Simulation summary

hexagonal RbK5AsBi (No. 187) by PBEsol -> density of states within about 0.4 eV of the Fermi level 0.631 states/eV per atom, energy of mixing from K6AsBi and Rb6AsBi in the P-6m2 structure 16.4 meV/atom
tetragonal CaPt2ZnSi (No. 129), neutral interstitial Zn, 30-atom cell by HSE06 -> density of states within about 0.4 eV of the Fermi level 0.320 states/eV per atom
NiAs-type CoSb, (11-20) facet, 3.8 Å film by r²SCAN+SOC -> density of states within about 0.4 eV of the Fermi level 0.822 states/eV per atom, largest spin moment on one atom 0.968 μB, largest orbital moment on one atom, in size 0.070 μB
tetragonal EuIrAl4Si2 (No. 123), Zr on the Eu site, 1 in 4 by HISS -> density of states within about 0.4 eV of the Fermi level 0.191 states/eV per atom, spin polarisation near the Fermi level 2.99 %, net spin moment of the cell 20.87 μB, largest spin moment on one atom 6.963 μB
cubic Ti2Ni (No. 227) by LDA -> density of states within about 0.4 eV of the Fermi level 1.472 states/eV per atom
tetragonal LaSc3Zn4 (No. 123), neutral missing Sc atom (site 3 of 3), 32-atom cell by PBEsol -> density of states within about 0.4 eV of the Fermi level 0.974 states/eV per atom
Y3GaSi3 (Imm2), neutral Ga-on-Si antisite (3-fold site), 35-atom cell by v2-sregTM -> density of states within about 0.4 eV of the Fermi level 0.455 states/eV per atom
hexagonal Ti4GeN3 (No. 194), In on the Ge site, 25% In by HSE06 -> density of states within about 0.4 eV of the Fermi level 0.329 states/eV per atom
tetragonal RuIr6Ni (No. 123), neutral missing Ir atom (next to 8 Ir and 4 Ni), 32-atom cell by vdW-DF-cx -> density of states within about 0.4 eV of the Fermi level 1.141 states/eV per atom
monoclinic Fe5Co2Ni (No. 6) by HSE06 -> density of states within about 0.4 eV of the Fermi level 0.353 states/eV per atom, spin polarisation near the Fermi level -37.28 %, largest spin moment on one atom 3.110 μB
rhombohedral Sr3CaAl8 (No. 160) by PBEsol -> density of states within about 0.4 eV of the Fermi level 0.544 states/eV per atom
orthorhombic Hf2CN (No. 25), O on the N site (site 3 of 4), 1 in 8 by r2SCAN -> density of states within about 0.4 eV of the Fermi level 0.194 states/eV per atom
rhombohedral HfZr3Ti4N8 (No. 160) by HSE12s -> density of states within about 0.4 eV of the Fermi level 0.319 states/eV per atom
orthorhombic InMnTiS3 (No. 63), neutral interstitial In, 36-atom cell by r2SCAN (remark: not the ground state; doubtful) -> density of states within about 0.4 eV of the Fermi level 0.400 states/eV per atom, spin polarisation near the Fermi level -30.32 %, net spin moment of the cell 15.2 μB, largest spin moment on one atom 3.481 μB
tetragonal HfTaV2Ge2 (No. 99), neutral Hf antisite on the vanadium site, 24-atom cell by r²SCAN+SOC -> density of states within about 0.4 eV of the Fermi level 0.422 states/eV per atom
Ru5Rh2Al7 (P2/m), Cu substituting for Ru (site 2 of 3), 1 in 10 by AM05 -> density of states within about 0.4 eV of the Fermi level 0.538 states/eV per atom
orthorhombic Cu2ZnSnSe2Te2 (No. 42) by r2SCAN -> density of states within about 0.4 eV of the Fermi level 0.141 states/eV per atom
monoclinic TaW3S3Se5 (No. 6), neutral missing W atom (next to 1 S and 5 Se), 24-atom cell by LDA -> density of states within about 0.4 eV of the Fermi level 0.425 states/eV per atom
monoclinic Y3MgZnGa (No. 8) by r2SCAN -> density of states within about 0.4 eV of the Fermi level 0.651 states/eV per atom, shear modulus (Hill average) 35.32 GPa, Young's modulus (Hill average) 88.39 GPa, energy of mixing from Y3Zn2Ga and Y3Mg2Ga in the P-3m1 structure -12.06 meV/atom, Poisson's ratio (Hill average) 0.251, longitudinal speed of sound in a polycrystal 4.645 km/s
triclinic La3Ag3In (No. 2), neutral interstitial La, 28-atom cell by HSE06 -> density of states within about 0.4 eV of the Fermi level 0.747 states/eV per atom
tetragonal SrPdCuGe2 (No. 119), Sn on the Ge site, 1 in 10 by r²SCAN+SOC -> density of states within about 0.4 eV of the Fermi level 0.421 states/eV per atom
B2 VRu (Pm-3m), Mn substituting for V, 25% Mn by r2SCAN (remark: doubtful: the cells may be in different spin or electronic states, so their differences needn't come from the stated change) -> density of states within about 0.4 eV of the Fermi level 0.810 states/eV per atom
tetragonal NbW3Mo2 (No. 123), neutral missing Mo atom, 24-atom cell by r2SCAN -> density of states within about 0.4 eV of the Fermi level 0.548 states/eV per atom
orthorhombic Ta3B4 (No. 71) by LDA -> density of states within about 0.4 eV of the Fermi level 0.264 states/eV per atom